Computed values

amorphous tantalum tungsten oxide (Ta₀.₈₄W₀.₁₆O₂.₅₈); r²SCAN+rVV10 (remark: a learned potential made the glass); harmonic cV at 100 K 0.131 J/(g K); harmonic cV at 150 K 0.190 J/(g K); harmonic cV at 200 K 0.235 J/(g K); harmonic cV at 250 K 0.269 J/(g K); harmonic cV at 300 K 0.295 J/(g K); harmonic cV at 400 K 0.330 J/(g K)
a-SiBMgON (24.6 at.% Si, 8.2 at.% B, 6.2 at.% Mg, 47.6 at.% O and 13.4 at.% N); r²SCAN+rVV10 (remark: a learned potential made the glass); harmonic cV at 500 K 1.03 J/(g K); harmonic cV at 600 K 1.10 J/(g K)
amorphous Al71B29 oxide; r²SCAN+rVV10 (remark: a learned potential made the glass); harmonic cV at 100 K 0.232 J/(g K); harmonic cV at 150 K 0.407 J/(g K); harmonic cV at 200 K 0.565 J/(g K); harmonic cV at 250 K 0.698 J/(g K); harmonic cV at 300 K 0.807 J/(g K); harmonic cV at 400 K 0.965 J/(g K)
a-Hf-Si-Ti-O (cation ratio Hf:Si:Ti = 58:29:13); r²SCAN+rVV10 (remark: a learned potential made the glass); harmonic cV at 100 K 0.141 J/(g K); harmonic cV at 150 K 0.213 J/(g K); harmonic cV at 200 K 0.271 J/(g K); harmonic cV at 250 K 0.316 J/(g K); harmonic cV at 300 K 0.351 J/(g K); harmonic cV at 400 K 0.399 J/(g K)